DFT results

Compound & Symmetry & Theory & Magnetic moment [μB/atom] \\
\hline
ZrTa4As & P4/nmm, no. 129 & DFT (PBEsol) & 0.00 \\
Ni5O6 & C2/m, no. 12 & HSE06 hybrid DFT & 0.00 \\
CdAl2SiN4 & Pmn21, no. 31 & HSE06 hybrid DFT & 0.00 \\
ZnBe4Se4S & P21 & r²SCAN+rVV10 & 0.00 \\